Simulation summary

According to HSE06, CNb2 (space group P-3m1) (biaxial ε∥ = +2%, (11-20) plane) has a density of electronic states g(E) within roughly 0.2 eV on either side of the Fermi level of 0.194 states/eV per atom, an average band velocity magnitude at EF of 3.450 10⁵ m/s, an E_strain of 15.36 meV atom⁻¹ and a mean in-plane normal stress in the tension-positive convention of 8.928 GPa.

According to PBEsol, C2SiTi6 (space group P-6) has a density of electronic states g(E) within roughly 0.2 eV on either side of the Fermi level of 0.527 states/eV per atom.